Simulation summary

With r2SCAN with HSE06 band edges, we obtain for silver-site gadolinium in BaAg2S2 (space group P-3m1) (remark: further charges may be stable; 4f levels left out) a transition level above valence band (+2/+1) of 1.91 eV, a transition level below conduction band (+2/+1) of 0.05 eV, a transition level above valence band (+1/0) of 1.95 eV and a transition level below conduction band (+1/0) of 0.01 eV.